Simulation summary

DFT-HSE06 predicts that orthorhombic barium yttrium oxide Ba3Y2O6 [Cmce] has a calculated electronic band gap of 4.22 eV.
r2SCAN+rVV10 predicts that tetragonal rubidium silver fluoride RbAgF4 [I4/mcm] has a calculated electronic band gap of 2.26 eV.
G0W0 with spin-orbit coupling gives tetragonal Bi4 O12 Si2 Ti1 [I-42d] a calculated electronic band gap of 5.40 eV.
r2SCAN+rVV10 predicts that tetragonal rubidium praseodymium selenide RbPrSe4 [P4/nbm] (remark: 4f levels left out) has a calculated electronic band gap of 0.86 eV.
r2SCAN+rVV10 gives trigonal F2 O1 Th1 [P-3c1] a calculated electronic band gap of 5.62 eV.
r2SCANh predicts that wurtzite-derived Zn3MoN4 has a calculated electronic band gap of 3.21 eV.
DFT-HSE06 gives orthorhombic bismuth titanium oxide Bi2TiO5 [Cmc2_1] a calculated electronic band gap of 3.88 eV.
DFT-HSE06 gives HfTa2O7 [Pnna] a calculated electronic band gap of 4.52 eV.
r2SCAN+rVV10 gives triclinic Bi30 Ca1 S8 Se40 Tc1 [P1] a calculated electronic band gap of 0.52 eV.
DFT-HSE06 predicts that LiCaLaWO6 [P21] has a calculated electronic band gap of 4.80 eV.
DFT-HSE06 gives monoclinic Po1 Rb3 Sc3 Se5 [Cm] a calculated electronic band gap of 2.07 eV.
DFT-HSE06 gives tetragonal Lu2 N4 O3 Si3 [P-42_1m] a calculated electronic band gap of 3.91 eV.